First-principles data

Cd3Zn2Te5 [Cm], (010) surface, 8.9 Å film by bond-order (force field) -> surface energy σ 0.6 J m-2
Ga3Al5P4As4 [R3m, rhombohedral], neutral Al vacancy defect (VAl) (site 3 of 5), 48-atom cell, μ_i = μ_i(pure element) by LDA (remark: doubtful: it includes the strain energy of another functional's geometry) -> E_form 5.2 eV